{"formula": "Ga24MoB7N32", "sg": "P1", "xc": "DFT-r2SCAN", "mass per unit volume [g/cm3]": 5.71, "energy relative to competing phases [meV per atom]": 240, "atomisation energy per atom [eV atom⁻¹]": 4.79}
{"formula": "Ag4Ba3Sn4", "sg": "Immm", "xc": "r²SCAN+rVV10", "mass per unit volume [g/cm3]": 6.75, "energy relative to competing phases [meV per atom]": 27, "atomisation energy per atom [eV atom⁻¹]": 3.53, "density of states at the Fermi energy [per eV per atom]": 0.47}
{"formula": "Y7Cu16IrO32", "sg": "C2", "xc": "r²SCAN+U", "mass per unit volume [g/cm3]": 6.44, "energy relative to competing phases [meV per atom]": 37}
{"formula": "Ni3Zr2", "sg": "Cmcm", "expt.": "Ni3Zr2 (amorphous): density = 7.81 g/cm³", "xc": "DFT-r2SCAN", "mass per unit volume [g/cm3]": 7.94, "energy relative to competing phases [meV per atom]": 94, "atomisation energy per atom [eV atom⁻¹]": 5.41, "density of states at the Fermi energy [per eV per atom]": 0.64}
{"formula": "GeMg31P32Ru32", "sg": "Cm", "xc": "DFT-PBEsol", "mass per unit volume [g/cm3]": 6.04, "energy relative to competing phases [meV per atom]": 11, "density of states at the Fermi energy [per eV per atom]": 0.42}
{"formula": "As2BaGa2", "sg": "P21/c", "expt.": "As2BaGa2 (phase not stated): density = 5.53 g/cm³ (200 K, calculated from X-ray cell)", "xc": "r²SCAN+rVV10", "mass per unit volume [g/cm3]": 5.56, "energy relative to competing phases [meV per atom]": -31, "atomisation energy per atom [eV atom⁻¹]": 3.69}
{"formula": "In2Mg3Sc3", "sg": "P4/mmm", "xc": "DFT-r2SCAN", "mass per unit volume [g/cm3]": 4.06, "energy relative to competing phases [meV per atom]": 43, "atomisation energy per atom [eV atom⁻¹]": 3.04, "density of states at the Fermi energy [per eV per atom]": 0.57}
{"formula": "SbO(PO4)", "sg": "C2/c", "xc": "r²SCAN+rVV10", "mass per unit volume [g/cm3]": 4.49, "energy relative to competing phases [meV per atom]": -106, "atomisation energy per atom [eV atom⁻¹]": 4.93}